the aqueous cleavage of the Ge-Si bond of Ge(SiH3)(OH)2-SiH3 (a cluster model of SiGe) by H2F3⁻, 3 further explicit waters, etchant at 1 mol/L, an alternative to the lowest path found, associative path by ωB97M-V/C-PCM//B3LYP-D4 (remark: this method missed its lab check; ωB97M-V's barriers for Ge and SiGe are far above those from measured etch rates) → overall free-energy barrier ΔG‡ (25 °C, largest climb from the reactants or any earlier minimum) 140.1 kJ/mol
oxidative reaction between the HO$_2$⁻ ion and the Si–H bond of SiH$_2$(GeH$_3$)–H (model cluster for SiGe) in aqueous medium, 3 extra explicit H2O, [etchant] = 1 M, multistep oxidation pathway by LC-ωPBE-D3(BJ)/SMD//B3LYP-D4 (remark: this method missed its lab check) → overall free-energy barrier ΔG‡ (25 °C, largest climb from the reactants or any earlier minimum) 106.3 kJ/mol, decadic logarithm of the Eyring–Polanyi rate per bond in s⁻¹ at 25 °C with etchant at 1 mol dm⁻³ -5.8
the aqueous cleavage of the Si-H bond of Si(OSiH3)(SiH3)(OH)-H (a cluster model of silicon with oxygen) by HF, 3 further explicit waters, etchant at 1 mol/L, an alternative to the lowest path found, associative path by ωB97M-V/C-PCM//B3LYP-D4 (remark: this method missed its lab check) → overall free-energy barrier ΔG‡ (25 °C, largest climb from the reactants or any earlier minimum) 74.2 kJ/mol
the aqueous cleavage of the Si-N bond of Si(OH)3-NHCH3 (a cluster model of SiCN) by OH⁻, 3 further explicit waters, etchant at 1 mol/L, an alternative to the lowest path found, associative path by ωB97M-V/C-PCM//B3LYP-D4 (remark: this method missed its lab check; ωB97M-V's Si-N barriers are far below those from measured etch rates) → overall free-energy barrier ΔG‡ (25 °C, largest climb from the reactants or any earlier minimum) 57.3 kJ/mol
reaction of PO(OH)$_2$-OSi(OH)$_3$ (phosphosilicate glass model cluster) with H$_3$PO$_4$ in water to break the P–O bond, 3 further explicit waters, etchant at 1 mol/L, an alternative to the lowest path found, dissociative path by r²SCAN-D4/SMD//B3LYP-D4 (remark: this method missed its lab check; rough, as a constrained structure stands in for a saddle) → overall free-energy barrier ΔG‡ (25 °C, largest climb from the reactants or any earlier minimum) 152.5 kJ/mol
rupture of the silicon–chlorine bond in Si(OSiH$_3$)$_2$(OH)-Cl (a molecular model of SiO$_2$ with residual chlorine) by the HF$_2$⁻ ion in aqueous medium, 1 M etchant, 3 more waters treated explicitly, associative channel, distinct from the lowest-lying path found by LC-ωPBE-D3(BJ)/SMD//B3LYP-D4 (remark: this method missed its lab check) → overall free-energy barrier ΔG‡ (25 °C, largest climb from the reactants or any earlier minimum) 46.1 kJ/mol
H$_3$PO$_4$-promoted aqueous hydrolysis of the Si-Si bond of SiH(SiH$_3$)(OH)-SiH$_3$ (Si cluster model), microsolvated by 3 extra waters, 1 mol/L etchant, direct reaction without forming an adduct, not the most favorable path found by LC-ωPBE-D3(BJ)/SMD//B3LYP-D4 (remark: this method missed its lab check) → overall free-energy barrier ΔG‡ (25 °C, largest climb from the reactants or any earlier minimum) 121.0 kJ/mol
Si–N bond-breaking reaction between HCl and Si(NH$_2$)$_3$-NHSiH$_3$ (silicon nitride in the cluster approximation) under aqueous conditions, extra explicit H2O: 3, etchant: 1 mol/L, preassociated, mechanism: associative by r²SCAN-D4/SMD//B3LYP-D4 (remark: this method missed its lab check; probably overstates the barrier, as another protonated group would leave first; ωB97M-V's Si-N barriers are far below those from measured etch rates) → largest free energy barrier at 25 °C measured from the reactants or any preceding on- or off-pathway minimum 140.0 kJ/mol, log₁₀(k$_{TST}$/s⁻¹) per bond (25 °C, [preassociated etchant] = 1 M) -11.7
H$_3$PO$_4$-assisted hydrolysis of the Si–N bond in the silicon nitride cluster model Si(NH$_2$)F$_2$-NH$_2$ in aqueous solution, 3 additional explicit H₂O, etchant at 1 mol L⁻¹, associative reaction path by ωB97M-V/C-PCM//B3LYP-D4 (remark: this method missed its lab check; ωB97M-V's Si-N barriers are far below those from measured etch rates) → overall free-energy barrier ΔG‡ (25 °C, largest climb from the reactants or any earlier minimum) 65.7 kJ/mol, decadic logarithm of the Eyring–Polanyi rate per bond in s⁻¹ at 25 °C with etchant at 1 mol dm⁻³ 1.3
wet-etch step in which aqueous H$_2$O$_2$ breaks the In-O bond of the In$_2$O$_3$ cluster model In(OH)F(H$_2$O)-OIn(OH)$_2$(H$_2$O) while keeping its own O-O bond, plus 3 explicit H2O, etchant conc. 1 M, route beginning with attachment of the incoming group to the metal by ωB97M-V/C-PCM//B3LYP-D4 (remark: this method missed its lab check; the metal has fewer neighbors than in many solids, so may react far more easily than its film; the metal may hold too few waters; ωB97M-V's barriers on metals are below measured ones; forms with a further bridge, which can be much lower, were left out) → overall free-energy barrier ΔG‡ (25 °C, largest climb from the reactants or any earlier minimum) 51.0 kJ/mol, decadic logarithm of the Eyring–Polanyi rate per bond in s⁻¹ at 25 °C with etchant at 1 mol dm⁻³ 3.9
aqueous Ga(OH)$_2$(H$_2$O)-OGa(OH)$_2$(H$_2$O) + NH$_3$ reaction (Ga–O cleavage, Ga$_2$O$_3$ cluster model), plus 3 explicit H2O, etchant conc. 1 M, route beginning with attachment of the incoming group to the metal by r²SCAN-D4/SMD//B3LYP-D4 (remark: this method missed its lab check; the metal has fewer neighbors than in many solids, so may react far more easily than its film; the metal may hold too few waters; ωB97M-V's barriers on metals are below measured ones; forms with a further bridge, which can be much lower, were left out) → overall free-energy barrier ΔG‡ (25 °C, largest climb from the reactants or any earlier minimum) 39.8 kJ/mol, decadic logarithm of the Eyring–Polanyi rate per bond in s⁻¹ at 25 °C with etchant at 1 mol dm⁻³ 5.8
aqueous Ge–Ge bond scission in the Ge model cluster Ge(GeH$_3$)(OH)$_2$–GeH$_3$ by HF, microsolvated by 3 extra waters, 1 mol/L etchant, direct reaction without forming an adduct, not the most favorable path found by PBE0-D3(BJ)/SMD//B3LYP-D4 (remark: this method missed its lab check; ωB97M-V's barriers for Ge and SiGe are far above those from measured etch rates) → overall free-energy barrier ΔG‡ (25 °C, largest climb from the reactants or any earlier minimum) 136.5 kJ/mol
Si–N bond cleavage by HF$_2$⁻ at Si(NH$_2$)$_2$-NH in the Si(NH$_2$)$_2$NH(SiH$_2$NH) ring (silicon nitride cluster model) in aqueous solution, 3 additional explicit H₂O, etchant at 1 mol L⁻¹, associative reaction path by ωB97M-V/C-PCM//B3LYP-D4 (remark: this method missed its lab check; ωB97M-V's Si-N barriers are far below those from measured etch rates) → overall free-energy barrier ΔG‡ (25 °C, largest climb from the reactants or any earlier minimum) 53.3 kJ/mol, decadic logarithm of the Eyring–Polanyi rate per bond in s⁻¹ at 25 °C with etchant at 1 mol dm⁻³ 3.5
breaking of the Si–O bond by an aqueous OH⁻ ion in a Si(NH$_2$)$_2$(OH)-OSiH$_3$ cluster representing silicon oxynitride, 3 additional explicit H₂O, etchant at 1 mol L⁻¹, associative reaction path by PBE0-D3(BJ)/SMD//B3LYP-D4 (remark: this method missed its lab check) → overall free-energy barrier ΔG‡ (25 °C, largest climb from the reactants or any earlier minimum) 61.4 kJ/mol, decadic logarithm of the Eyring–Polanyi rate per bond in s⁻¹ at 25 °C with etchant at 1 mol dm⁻³ 2.0
aqueous-phase Si–Cl bond scission in Si(OH)$_3$-Cl by water (aided by HF), with 3 extra water molecules treated explicitly, 1 mol L⁻¹ etchant, direct pathway involving no adduct by r²SCAN-D4/SMD//B3LYP-D4 (remark: this method missed its lab check) → overall free-energy barrier ΔG‡ (25 °C, largest climb from the reactants or any earlier minimum) 47.8 kJ/mol, decadic logarithm of the Eyring–Polanyi rate per bond in s⁻¹ at 25 °C with etchant at 1 mol dm⁻³ 4.4
aqueous cleavage of the Si-O bond of Si(OH)2-O in the ring Si(OH)2O(Si(OH)2O)2 (a cluster model of strained SiO2) by F⁻, 3 additional explicit H₂O, etchant at 1 mol L⁻¹, associative reaction path by PBE0-D3(BJ)/SMD//B3LYP-D4 (remark: this method missed its lab check) → overall free-energy barrier ΔG‡ (25 °C, largest climb from the reactants or any earlier minimum) 59.7 kJ/mol, decadic logarithm of the Eyring–Polanyi rate per bond in s⁻¹ at 25 °C with etchant at 1 mol dm⁻³ 2.3
aqueous cleavage of the Si-F bond of Si(SiH3)3-F (a cluster model of silicon after a halogen's etch) by HO2⁻ (keeping its O-O bond), 3 additional explicit H₂O, etchant at 1 mol L⁻¹, associative reaction path by ωB97M-V/SMD//B3LYP-D4 (remark: this method missed its lab check) → largest free energy barrier at 25 °C measured from the reactants or any preceding on- or off-pathway minimum 43.2 kJ/mol, decadic logarithm of the Eyring–Polanyi rate per bond in s⁻¹ at 25 °C with etchant at 1 mol dm⁻³ 5.2, Eyring log(k$_2$/M⁻¹ s⁻¹) per bond at 25 °C and infinite dilution 7.2
the aqueous oxidation of the Si-H bond of Si(GeH3)3-H (a cluster model of SiGe) by HO2⁻, 3 further explicit waters, etchant at 1 mol/L, multistep oxidation by LC-ωPBE-D3(BJ)/SMD//B3LYP-D4 (remark: this method missed its lab check) → overall free-energy barrier ΔG‡ (25 °C, largest climb from the reactants or any earlier minimum) 120.9 kJ/mol, decadic logarithm of the Eyring–Polanyi rate per bond in s⁻¹ at 25 °C with etchant at 1 mol dm⁻³ -8.4
aqueous reaction Ti(OH)$_3$-OSi(OH)$_3$ + H$_3$PO$_4$ (Ti–O cleavage, Ti silicate cluster model), plus 3 explicit H2O, etchant conc. 1 M, route beginning with attachment of the incoming group to the metal by r²SCAN-D4/SMD//B3LYP-D4 (remark: this method missed its lab check; the metal has fewer neighbors than in many solids, so may react far more easily than its film; the metal may hold too few waters; ωB97M-V's barriers on metals are below measured ones; forms with a further bridge, which can be much lower, were left out) → largest free energy barrier at 25 °C measured from the reactants or any preceding on- or off-pathway minimum 48.2 kJ/mol, decadic logarithm of the Eyring–Polanyi rate per bond in s⁻¹ at 25 °C with etchant at 1 mol dm⁻³ 4.4
Si–N bond cleavage by HF together with H$_3$O⁺ in the silicon nitride cluster model Si(NHSiH$_3$)(NH$_2$)$_2$-NHSiH$_3$ in aqueous solution, extra explicit H2O: 3, etchant: 1 mol/L, preassociated, mechanism: associative by ωB97M-V/SMD//B3LYP-D4 (remark: this method missed its lab check; probably overstates the barrier, as another protonated group would leave first; ωB97M-V's Si-N barriers are far below those from measured etch rates) → overall free-energy barrier ΔG‡ (25 °C, largest climb from the reactants or any earlier minimum) 54.4 kJ/mol, log₁₀(k$_{TST}$/s⁻¹) per bond (25 °C, [preassociated etchant] = 1 M) 3.3
HF$_2$⁻ attack on SiCl$_3$-Cl in water leading to Si–Cl cleavage, 1 M etchant, 3 more waters treated explicitly, associative channel, distinct from the lowest-lying path found by LC-ωPBE-D3(BJ)/SMD//B3LYP-D4 (remark: this method missed its lab check) → overall free-energy barrier ΔG‡ (25 °C, largest climb from the reactants or any earlier minimum) 56.8 kJ/mol
the aqueous cleavage of the Si-O bond of Si(OH)3-OSi(OH)3 (a cluster model of SiO2) by HF2⁻, 3 further explicit waters, etchant at 1 mol/L, an alternative to the lowest path found, associative path by ωB97M-V/C-PCM//B3LYP-D4 (remark: this method missed its lab check) → overall free-energy barrier ΔG‡ (25 °C, largest climb from the reactants or any earlier minimum) 49.4 kJ/mol
scission by HF(aq) with CH3COOH(aq) of the Si–N bond in the Si(NH$_2$)$_3$-NH$_2$ cluster model of SiN_x, extra explicit H2O: 3, etchant: 1 mol/L, preassociated, mechanism: associative by ωB97M-V/C-PCM//B3LYP-D4 (remark: this method missed its lab check; ωB97M-V's Si-N barriers are far below those from measured etch rates) → largest free energy barrier at 25 °C measured from the reactants or any preceding on- or off-pathway minimum 42.0 kJ/mol, log₁₀(k$_{TST}$/s⁻¹) per bond (25 °C, [preassociated etchant] = 1 M) 5.4
the aqueous cleavage of the Si-N bond of Si(NHSiH3)2(OH)-NHSiH3 (a cluster model of silicon nitride) by NH2O⁻, 3 further explicit waters, etchant at 1 mol/L, associative path by LC-ωPBE-D3(BJ)/SMD//B3LYP-D4 (remark: this method missed its lab check; ωB97M-V's Si-N barriers are far below those from measured etch rates) → overall free-energy barrier ΔG‡ (25 °C, largest climb from the reactants or any earlier minimum) 56.9 kJ/mol, decadic logarithm of the Eyring–Polanyi rate per bond in s⁻¹ at 25 °C with etchant at 1 mol dm⁻³ 2.8
aqueous HF + H$_3$O⁺ etch step on SiN_x (cage cluster Si$_4$(NH)$_6$, Si-N bond broken at corner Si(NH$_2$)-NH, other corners H-passivated), 3 extra explicit H2O, [preassociated etchant] = 1 M, associative alternative to the lowest-energy path found by ωB97M-V/C-PCM//B3LYP-D4 (remark: this method missed its lab check; ωB97M-V's Si-N barriers are far below those from measured etch rates) → overall free-energy barrier ΔG‡ (25 °C, largest climb from the reactants or any earlier minimum) 29.7 kJ/mol
neutral hydrolysis of the Si–C bond of the SiC or SiCO model cluster SiF$_3$-CH$_2$CH$_2$SiH$_3$ in water, +3 explicit H2O, pure H2O, associative by PBE0-D3(BJ)/SMD//B3LYP-D4 (remark: this method missed its lab check) → overall free-energy barrier ΔG‡ (25 °C, largest climb from the reactants or any earlier minimum) 141.8 kJ/mol, log10 of the pseudo-first-order Eyring rate constant per bond in s⁻¹ at 25 °C in pure water -12.0
Ge–H bond cleavage in the germanium cluster model GeH$_2$(GeH$_3$)-H by OH⁻ in aqueous solution, microsolvated by 3 extra waters, 1 mol/L etchant, direct reaction without forming an adduct, not the most favorable path found by PBE0-D3(BJ)/SMD//B3LYP-D4 (remark: this method missed its lab check; ωB97M-V's barriers for Ge and SiGe are far above those from measured etch rates) → overall free-energy barrier ΔG‡ (25 °C, largest climb from the reactants or any earlier minimum) 133.2 kJ/mol
Si–O bond scission by the OH⁻ ion in water for the SiH$_3$–OSiH$_3$ cluster model of hydrogen silsesquioxane (HSQ), 3 additional explicit H₂O, etchant at 1 mol L⁻¹, associative reaction path by LC-ωPBE-D3(BJ)/SMD//B3LYP-D4 (remark: this method missed its lab check; rough, as its top isn't a saddle) → overall free-energy barrier ΔG‡ (25 °C, largest climb from the reactants or any earlier minimum) 38.6 kJ/mol, decadic logarithm of the Eyring–Polanyi rate per bond in s⁻¹ at 25 °C with etchant at 1 mol dm⁻³ 6.0
hydrolysis of the In–Sb bond in the InSb cluster model InCl$_2$(H$_2$O)-SbH$_2$ by H2O in aqueous solution, neat H₂O, hydrolytic route, 3 added explicit H₂O by LC-ωPBE-D3(BJ)/SMD//B3LYP-D4 (remark: this method missed its lab check; the metal has fewer neighbors than in many solids, so may react far more easily than its film; the metal may hold too few waters; ωB97M-V's barriers on metals are below measured ones) → overall free-energy barrier ΔG‡ (25 °C, largest climb from the reactants or any earlier minimum) 100.7 kJ/mol, log10 of the pseudo-first-order Eyring rate constant per bond in s⁻¹ at 25 °C in pure water -4.9
the aqueous cleavage of the Si-N bond of SiF3-NHSiH3 (a cluster model of silicon nitride) by acetic acid, 3 further explicit waters, etchant at 1 mol/L, associative path by ωB97M-V/SMD//B3LYP-D4 (remark: this method missed its lab check; ωB97M-V's Si-N barriers are far below those from measured etch rates) → largest free energy barrier at 25 °C measured from the reactants or any preceding on- or off-pathway minimum 45.2 kJ/mol, decadic logarithm of the Eyring–Polanyi rate per bond in s⁻¹ at 25 °C with etchant at 1 mol dm⁻³ 4.9
Si–N bond cleavage in Si(NH$_2$)$_2$(OH)-NHSiH$_3$ (silicon nitride cluster model) via acid hydrolysis with aqueous H$_3$O⁺, 3 additional explicit H₂O, etchant at 1 mol L⁻¹, associative reaction path by DLPNO-CCSD(T)/CBS//B3LYP-D4 plus ωB97M-V/SMD solvation (remark: this method missed its lab check; probably overstates the barrier, as another protonated group would leave first; ωB97M-V's Si-N barriers are far below those from measured etch rates) → overall free-energy barrier ΔG‡ (25 °C, largest climb from the reactants or any earlier minimum) 69.2 kJ/mol, decadic logarithm of the Eyring–Polanyi rate per bond in s⁻¹ at 25 °C with etchant at 1 mol dm⁻³ 0.7
aqueous cleavage of the Si-C bond of Si(OH)3-CH2NH2 (a cluster model of a low-k film, as made or after a plasma) by HF2⁻, 3 additional explicit H₂O, etchant at 1 mol L⁻¹, associative reaction path by ωB97M-V/C-PCM//B3LYP-D4 (remark: this method missed its lab check; B3LYP-D4 and ωB97M-V disagree, so the saddle may be misplaced) → overall free-energy barrier ΔG‡ (25 °C, largest climb from the reactants or any earlier minimum) 99.3 kJ/mol, decadic logarithm of the Eyring–Polanyi rate per bond in s⁻¹ at 25 °C with etchant at 1 mol dm⁻³ -4.6